Simulation summary

Q: What does PBEsol give for a neutral V vacancy (site 9 of 9) in V9S8 (P1) (34-atom cell, V-rich)?
A: The formation energy is 2.02 eV.

Q: What does vdW-DF-cx give for a neutral Au vacancy (13-fold site) in Au4CuGa2 (Pbam) (28-atom cell, from the pure elements) (remark: doubtful: it includes the strain energy of another functional's geometry)?
A: The formation energy is 0.90 eV.

Q: What does r²SCAN+D4 give for a neutral vacant In site (Va(In)) (site 1 of 2) in tetragonal In₂BaTe₄ (P4/nbm) (28-atom cell, from the pure elements) (remark: doubtful: it includes the strain energy of another functional's geometry)?
A: The formation energy is 3.34 eV.

Task: estimate the PBEsol result for a neutral In antisite on the Sb site (In(Sb)) (next to 3 B) in monoclinic InB₄Sb₅ (Cm) (30-atom cell, from the pure elements).
Answer: formation energy 0.61 eV

Q: What does r²SCAN give for a neutral vacant Nb site (Va(Nb)) (site 4 of 4) in trigonal MoNb₄CN₄ (P3m1) (40-atom cell, from the pure elements)?
A: The formation energy is 3.86 eV.

Task: estimate the PBEsol result for the neutral Ca self-interstitial (Caᵢ) in tetragonal La₆CaTe₈ (I4/mmm) (30-atom cell, from the pure elements) (remark: doubtful).
Answer: formation energy -1.62 eV

Task: estimate the LDA result for a neutral Fe antisite on the Mg site (Fe(Mg)) in tetragonal FeRuMgP₂ (I4̄m2) (25-atom cell, from the pure elements) (remark: doubtful: it includes the strain energy of another functional's geometry).
Answer: formation energy 2.52 eV

Task: estimate the LDA result for a neutral vacant Au site (Va(Au)) in monoclinic AuSrSbSe₃ (P2₁/m) (24-atom cell, from the pure elements) (remark: doubtful: it includes the strain energy of another functional's geometry).
Answer: formation energy 0.69 eV

Q: What does HSE06 give for the neutral Te self-interstitial (Teᵢ) in orthorhombic Zn₈SSeTe₆ (Pmm2) (32-atom cell, from the pure elements) (remark: doubtful: it includes the strain energy of another functional's geometry)?
A: The formation energy is 2.20 eV.

Q: What does PET-MAD-S 1.6 (machine-learned potential) give for a neutral vacant Pt site (Va(Pt)) (site 1 of 3) in orthorhombic CuPt₃La₄ (Pmm2) (32-atom cell, from the pure elements)?
A: The formation energy is 2.49 eV.

Q: What does PET-OMat-S (machine-learned potential) give for a neutral vacant Si site (Va(Si)) in orthorhombic RhMgSi₂ (Cmcm) (32-atom cell, from the pure elements)?
A: The formation energy is 1.29 eV.

Task: estimate the SOGGA result for a neutral As antisite on the Sb site (As(Sb)) in tetragonal In₄PAs₂Sb (P4̄2m) (32-atom cell, from the pure elements) (remark: doubtful: it includes the strain energy of another functional's geometry).
Answer: formation energy -0.32 eV

Q: What does r²SCAN+D3(BJ)-ATM give for a neutral Ga-on-In antisite (site 1 of 4) in In4Ga4Se7Te (Pm) (32-atom cell, from the pure elements)?
A: The formation energy is -0.09 eV.

Task: estimate the LDA result for a neutral S vacancy (next to 1 Sn and 2 W) in a sheet of SnWMoS6 (27-atom cell, from the pure elements) (remark: doubtful: it includes the strain energy of another functional's geometry).
Answer: formation energy 2.44 eV

Q: What does rVV10 give for a neutral vacant In site (Va(In)) (site 2 of 6) in monoclinic In₆TeS₂Se₃ (Cm) (36-atom cell, from the pure elements)?
A: The formation energy is 2.19 eV.

Task: estimate the PBEsol result for a neutral Ir antisite on the U site (Ir(U)) in hexagonal SnIrU (P6̄2m) (27-atom cell, from the pure elements).
Answer: formation energy 1.17 eV